AlBr adsorbed on Mo(321); detailed balance with unit sticking on rev-vdW-DF2 (remark: this method missed its lab check on binding energies; some starts fell apart, so it may be short-lived); log10(k_des/s⁻¹) at 200 °C: -23.5; log10(k_des/s⁻¹) at 300 °C: -16.6; log10(k_des/s⁻¹) at 400 °C: -11.8